DFT results

* Al$_{2}$SiTe (I$\bar{4}$2d): r²SCAN+rVV10 electron density-of-states effective mass 0.90 m0, 300 K effective density of conduction-band states N$_{C}$ 2.1e+19 per cm³, energy difference between the first and second conduction bands 0.00 eV, m$_{h}$ 0.42 m0, m$_{h}$* (DOS) 1.4 m0, VB effective density of states at 300 K 4.1e+19 per cm³
* CuInZrSe$_{2}$S (Cmcm): DFT (r2SCAN) electron density-of-states effective mass 0.73 m0, 300 K effective density of conduction-band states N$_{C}$ 1.6e+19 per cm³, energy difference between the first and second conduction bands 0.06 eV, m$_{h}$ 0.29 m0, m$_{h}$* (DOS) 0.30 m0, VB effective density of states at 300 K 4.2e+18 per cm³
* Na4CuAuAs2 (C2/m): DFT (r2SCAN) electron density-of-states effective mass 0.52 m0, 300 K effective density of conduction-band states N$_{C}$ 9.4e+18 per cm³, energy difference between the first and second conduction bands 0.07 eV, m$_{h}$ 0.36 m0, m$_{h}$* (DOS) 2.0 m0, VB effective density of states at 300 K 7.4e+19 per cm³
* Fr$_{5}$BrF$_{4}$ (C2/m): r²SCAN+rVV10 electron density-of-states effective mass 0.33 m0, 300 K effective density of conduction-band states N$_{C}$ 4.8e+18 per cm³, energy difference between the first and second conduction bands 1.44 eV, m$_{h}$ 3.7 m0, m$_{h}$* (DOS) 8.8 m0, VB effective density of states at 300 K 6.6e+20 per cm³
* RaSiN$_{2}$ (Cmce): DFT (r2SCAN) electron density-of-states effective mass 0.31 m0, 300 K effective density of conduction-band states N$_{C}$ 4.4e+18 per cm³, energy difference between the first and second conduction bands 0.54 eV, m$_{h}$ 1.6 m0, m$_{h}$* (DOS) 4.8 m0, VB effective density of states at 300 K 2.6e+20 per cm³
* Ba$_{2}$CdPoO$_{6}$ (Fm$\bar{3}$m): DFT (r2SCAN) electron density-of-states effective mass 0.18 m0, 300 K effective density of conduction-band states N$_{C}$ 1.8e+18 per cm³, energy difference between the first and second conduction bands 5.00 eV, m$_{h}$ 0.84 m0, m$_{h}$* (DOS) 5.7 m0, VB effective density of states at 300 K 3.4e+20 per cm³
* C$_{18}$H$_{12}$F$_{2}$O$_{6}$ (P2$_{1}$/c): r²SCAN+rVV10 electron density-of-states effective mass 4.5 m0, 300 K effective density of conduction-band states N$_{C}$ 2.4e+20 per cm³, energy difference between the first and second conduction bands 0.00 eV, m$_{h}$ 4.4 m0, m$_{h}$* (DOS) 6.7 m0, VB effective density of states at 300 K 4.4e+20 per cm³
* Ca2FeO3Cl (P4/nmm): r²SCAN+U electron density-of-states effective mass 15 m0, 300 K effective density of conduction-band states N$_{C}$ 1.4e+21 per cm³, ΔE to next CB (same spin) 0.00 eV, m$_{h}$ 1.4 m0, m$_{h}$* (DOS) 3.7 m0, VB effective density of states at 300 K 1.8e+20 per cm³
* CsKCaCl$_{4}$ (I4mm): r²SCAN+rVV10 electron density-of-states effective mass 0.46 m0, 300 K effective density of conduction-band states N$_{C}$ 7.9e+18 per cm³, energy difference between the first and second conduction bands 0.29 eV, m$_{h}$ 7.0 m0, m$_{h}$* (DOS) 8.2 m0, VB effective density of states at 300 K 5.9e+20 per cm³
* BaGaNbO$_{5}$ (C2/c): DFT (r2SCAN) electron density-of-states effective mass 1.4 m0, 300 K effective density of conduction-band states N$_{C}$ 4.3e+19 per cm³, energy difference between the first and second conduction bands 0.18 eV, m$_{h}$ 3.7 m0, m$_{h}$* (DOS) 6.1 m0, VB effective density of states at 300 K 3.8e+20 per cm³
* CsNaZnS$_{2}$ (C2/c): r²SCAN+rVV10 electron density-of-states effective mass 0.28 m0, 300 K effective density of conduction-band states N$_{C}$ 3.7e+18 per cm³, energy difference between the first and second conduction bands 0.85 eV, m$_{h}$ 1.5 m0, m$_{h}$* (DOS) 1.6 m0, VB effective density of states at 300 K 5e+19 per cm³
* Rb$_{3}$Bi$_{2}$PuTe$_{6}$ (C2/m): r²SCAN+rVV10 electron density-of-states effective mass 12 m0, 300 K effective density of conduction-band states N$_{C}$ 9.9e+20 per cm³, ΔE to next CB (same spin) 0.00 eV, m$_{h}$* (DOS) 18 m0, VB effective density of states at 300 K 1.8e+21 per cm³, energy separation to the next valence band of the same spin 0.12 eV